Calculated properties

We ran r²SCAN on the Sr-Pd-Sn compound SrPdSn₃ (space group #107) and found that its magnetic moment per atom is 0.00 μ_B/atom. We ran r2SCAN+rVV10 on Ga4SnSb2Se (space group I-4) and found that its volumetric mass density is 5.43 g/cm3, its formation energy with respect to competing phases is 58 meV per atom and its crystal binding energy relative to isolated atoms is 3.20 eV/atom. When a (001)-oriented surface of Au-Zn-Al compound Au₇ZnAl₂ (space group #139) is calculated with r²SCAN, the surface energy γ is 0.89 J/m^2. When the Fe-Ir compound Fe₂Ir (space group #139) is calculated with r²SCAN, the formation energy is -0.17 eV/atom. When chalcopyrite AuInTe₂ is calculated with r2SCAN+rVV10, the volumetric mass density is 7.18 g/cm3, the formation energy with respect to competing phases is 41 meV per atom, the crystal binding energy relative to isolated atoms is 3.11 eV/atom and the density of states at the Fermi energy is 0.00 per eV per atom. When manganese titanium oxide (Mn₂TiO₆) (space group #162) is calculated with r²SCAN, the maximum atomic magnetic moment μ_max is 2.41 μ_B, the magnetization is 0.00 T and the energy advantage of parallel spin alignment over the best alternative arrangement is -20 meV per magnetic atom. We ran HSE on BaMgFe4O7 (space group Cc) and found that its theoretical smallest direct gap is 2.20 eV, its volumetric mass density is 4.98 g/cm3 and its formation energy with respect to competing phases is 50 meV per atom. When a Ca₂PF(0001) slab (space group #166) is calculated with r²SCAN (remark: perhaps lowered by a distortion), the surface energy γ is 0.30 J/m^2. We ran UppASD on a fit to orders in HSE06 on holmium orthoferrite (HoFeO₃) and found that its Néel temperature used in the spin-dynamics simulation is 680 K, its f_max of the magnon dispersion at 300 K is 15.3 THz and its spectral width of the highest-frequency magnon peak at 300 K is 1.3 THz. When a (310)-oriented surface of V-Pt compound V₅Pt (space group #12) is calculated with r²SCAN, the surface energy γ is 2.78 J/m^2. When half-Heusler YPdSb (space group F-43m) is calculated with r2SCAN+rVV10, the formation energy is -1.24 eV/atom. When AlHfN2 (space group P4/mmm) is calculated with r²SCAN, the shear modulus G is 146 GPa and the tensile modulus is 365 GPa. We ran r²SCAN on a (130)-oriented surface of titanium zinc nitride (Ti₃ZnN) (space group #63) and found that its surface energy γ is 2.05 J/m^2. We ran r2SCAN+U on lanthanum copper oxide (La₃CuO₆) (space group #10) and found that its volume is 14.9 A^3/atom. When the Mn-Co-Ga compound MnCo₅Ga₂ (space group #139) is calculated with r²SCAN, the magnetic moment per atom is 1.31 μ_B/atom. When the Sr-Ca-Sn compound SrCaSn (space group #62) is calculated with QSGW with the vertex, the vertex-corrected QSGW band gap is 0.82 eV and the vertex-corrected QSGW direct band gap is 0.82 eV.